Calculations on monoclinic Ga2Li2S8TaV (C2/m, #12) with GGA-PBEsol yield a N(E) within ~0.4 eV of E_F of 0.296 states/eV per atom, a spin polarization near E_F of 63.45 % and a highest spin moment of any atom of 1.472 μB.